GaAlSeS2 [R-3m, no. 166]
functional: optB86b-vdW
enthalpy of formation: -0.9 eV per atom

InCl (indium monochloride) [P4/nmm, no. 129], (001) surface plane
functional: r²SCAN+rVV10
E_surf: 0.2 J/m^2

Ge grown at 400 °C and doped with Ga to 10^20.4 cm⁻³
functional: HSE (25% exact exchange in Si, 33% in Ge) defect energies with mass action
log10 hole carrier concentration (cm-3): 20.40

SrZnOS (strontium zinc oxysulfide) [P6_3mc, no. 186]
functional: r²SCAN with spin-orbit coupling
r2SCAN spin splitting at the valence band maximum: 2 meV
valence-band-edge Rashba constant calculated with r²SCAN: 0.09 eV Å
r²SCAN VB-edge uniaxial spin fraction: 50 %
overall uniaxial spin fraction at the valence band maximum in r²SCAN: 49 %
r²SCAN spin-splitting energy ΔE at the CBM: 0.000 meV

cesium thorium arsenide CsTh4As5 [R-3m, no. 166]
functional: DFT (PBE)
V/N: 31 Å^3/atom

Ba-Pt compound Ba2Pt [Cmcm, no. 63], (021) surface plane
functional: DFT (PBE)
remark: perhaps lowered by a distortion
E_surf: 0.3 J/m^2

cubic perovskite RbPaO3(110) slab
functional: DFT (r2SCAN)
E_surf: 1.1 J/m^2

OsGe2 [C2/m]
functional: hybrid DFT (HSE06)
calculated bandgap: 0.2 eV

Ca3Sb2 (tricalcium diantimonide) [Pnma, no. 62]
functional: hybrid DFT (HSE06)
calculated minimum direct energy gap: 1.42 eV

Ir-Zn compound IrZn [Pm-3m, no. 221]
functional: DFT (r2SCAN)
V/N: 14 Å^3/atom

Sr-Ir-Sn compound Sr3Ir4Sn4 [I-43m, no. 217], (321) surface plane
functional: r²SCAN+rVV10
E_surf: 1.3 J/m^2

zirconium ruthenium antimonide ZrRuSb [F-43m, no. 216]
functional: r²SCAN+rVV10
V/N: 21 Å^3/atom

Ba4PdPt3 [P-3m1], (10-10) surface
functional: DFT (r2SCAN)
E_surf: 0.6 J/m^2

ZrCo2SiC [Cmcm], interstitial H
functional: DFT (r2SCAN)
binding energy Eb of one inserted H atom: -0.74 eV
lattice volume expansion due to a single hydrogen interstitial: 2.1 Å3
M_tot(host cell + one H atom) − M_tot(host cell): 0.00 μB

BaCa3Hf2O7(O2) [Pmc2_1, no. 26]
functional: DFT (r2SCAN)
area-weighted mean surface energy from the Wulff construction: 0.81 J/m^2
fractional area of the dominant set of symmetry-equivalent faces on the Wulff polyhedron: 48 %
flatness of the equilibrium crystal habit: 1.57
formation energy ΔEf for a 5 nm crystallite: -3.123 eV per atom

Lu-Au-In compound LuAuIn [P-62m, no. 189], (10-11) surface plane
functional: r²SCAN+rVV10
E_surf: 1.5 J/m^2